Simulation summary

At the CCSD(T)//ωB97X-D3(BJ) level, the gas-phase dissociative ionization e⁻ + ScCl2(SMe) → ScCl2 + SMe⁺ + 2 e⁻ (remark: not checked against measurements) shows a thermochemical threshold at 0 K of 13.24 eV. According to ωB97M-V//ωB97X-D3(BJ), the gas-phase electron-impact dissociative ionization Sb(OH) + e⁻ → OH⁺ + Sb + 2e⁻ (remark: not checked against measurements) has a thermochemical threshold at 0 K of 16.03 eV. At the ωB97M-V//ωB97X-D3(BJ) level, the gas-phase dissociative electron attachment e⁻ + TiCpF3 → TiCpF2⁻ + F (remark: not checked against measurements; a ground state's spin is unsure) shows a thermochemical threshold at 0 K of 4.57 eV. According to PBE0-D3(BJ)//ωB97X-D3(BJ), the gas-phase dissociative ionization e⁻ + MgHCl → MgCl⁺ + H + 2 e⁻ (remark: not checked against measurements) has a thermochemical threshold at 0 K of 10.58 eV. According to PBE0-D3(BJ)//ωB97X-D3(BJ), the gas-phase dissociative ionization e⁻ + SeH(OiPr) → SeH + OiPr⁺ (rearranged) + 2 e⁻ (remark: not checked against measurements) has a thermochemical threshold at 0 K of 7.75 eV. At the B2GP-PLYP-D3(BJ)//ωB97X-D3(BJ) level, the gas-phase dissociative electron attachment e⁻ + RuMeF → RuF + CH3⁻ (remark: not checked against measurements) shows a thermochemical threshold at 0 K of 2.52 eV. At the ωB97M-V//ωB97X-D3(BJ) level, the gas-phase ion-pair formation e⁻ + SiH(SiH3)2 → SiH3SiH⁻ + SiH3⁺ + e⁻ (remark: not checked against measurements) shows a thermochemical threshold at 0 K of 8.90 eV. According to ωB97M-V//ωB97X-D3(BJ), the gas-phase dissociative electron attachment e⁻ + MgMe(OH) → Mg(OH)⁻ + CH3 (remark: not checked against measurements) has a thermochemical threshold at 0 K of 1.66 eV.